When anatase TiO2 (space group I41/amd) (+3% shear strain between [110] and [001]) is calculated with mBJ, the calculated smallest valence-to-conduction band gap at the same k-point is 3.533 eV. In the lab, unstrained TiO2 (anatase, I41/amd) shows a smallest direct gap of 3.5 eV.
We ran HSE06@PBE on Mg2Cd2P2BrCl (space group C2) (+0.5% axial strain in the [010] direction) and found that its calculated smallest valence-to-conduction band gap at the same k-point is 2.698 eV.